{"formula": "methylated amorphous SiO₂ with 2.8 Si-CH₃/nm² and 1.4 OH/nm² (model of SiOCH)", "case": "reaction O-H* + CoCp(CO)2 → O-Co(CO)2* + CpH (CoCp(CO)2 = dicarbonyl(cyclopentadienyl)cobalt), 1.45 nm² cell, gas at 10 Pa", "xc": "transition-state theory on rev-vdW-DF2//r2SCAN+rVV10", "remark": "not checked against measurements; a structure isn't fully relaxed; one patch of a glass that a learned potential made; the slab may have a lower form", "kB T² d ln k_des/dT for the gaseous product at 250 °C [eV]": 0.60, "lg(k_des/s⁻¹) for gaseous product desorption, T = 250 °C": 11.5}
{"formula": "amorphous Si₃N₄ with 4.3 NH₂ and 4.3 NH per 100 Å² of surface", "case": "reaction N-H* + HfCl4 → N-HfCl3* + HCl at a full inhibitor layer of methanesulfonic acid (bound by MeSO3H + NH2* → CH3SO3* + NH3; 3.4 per nm²), less one molecule per cell,, 1.16 nm² cell, gas at 10 Pa", "xc": "transition-state theory on rev-vdW-DF2//r2SCAN+rVV10", "remark": "not checked against measurements; its edge-sharing tetrahedra may be unusually reactive; one patch of a glass that a learned potential made; the slab has a lower form; with estimated vibrations", "kB T² d ln k_des/dT for the gaseous product at 250 °C [eV]": 0.35, "lg(k_des/s⁻¹) for gaseous product desorption, T = 250 °C": 12.4}
{"formula": "amorphous Al₂O₃ surface bearing 7.2 OH groups per nm²", "case": "reaction C3H9OSi* + H2O → C3H10OSi + OH* at a full inhibitor layer of (dimethylamino)trimethylsilane (bound by SiMe3(NMe2) + H* → SiC3H9* + C2H7N; 2.7 per nm²), 1.11 nm² cell, gas at 10 Pa", "xc": "transition-state theory on ωB97M-V//r2SCAN+rVV10", "remark": "r2SCAN+rVV10 missed its lab check on layers' densities and losses; one patch of a glass that a learned potential made; other bonds change too; the slab has a lower form", "kB T² d ln k_des/dT for the gaseous product at 250 °C [eV]": 0.74, "lg(k_des/s⁻¹) for gaseous product desorption, T = 250 °C": 11.1}
{"formula": "amorphous HfO₂ surface bearing 6.7 OH groups per nm²", "case": "reaction [C4H4N]* + HfCp(NMe2)3 → NMe2* + [C4H4N]Hf(C5H5)(NMe2)2 (HfCp(NMe2)3 = (cyclopentadienyl)tris(dimethylamido)hafnium) at a full inhibitor layer of pyrrole (bound by pyrrole + OH* → C4H4N* + H2O; 3.3 per nm²), 1.19 nm² cell, gas at 10 Pa", "xc": "transition-state theory on ωB97M-V//r2SCAN+rVV10", "remark": "not checked against measurements; one patch of a glass that a learned potential made; with estimated vibrations", "kB T² d ln k_des/dT for the gaseous product at 250 °C [eV]": 1.23, "lg(k_des/s⁻¹) for gaseous product desorption, T = 250 °C": 9.3}